{"compound": "ferroelectric orthorhombic hafnium dioxide", "system": "Ti on the Hf site adjacent to Zr on the Hf site (Ti_{Hf}–Zr_{Hf}), charge -1, spin 1/2, about C1 symmetry, nucleus: O with 2 Hf at 2.01 to 2.10 Å and 1 Ti at 2.11 Å, 2.11 Å from the atom with the most spin", "method": "r2SCAN on HSE06 geometries", "remark": "the electron may be partly the host's own", "quadrupolar coupling constant χ of oxygen-17 [MHz]": 1.68, "integrated spin magnetization in the atom's Voronoi volume [electrons]": 0.011}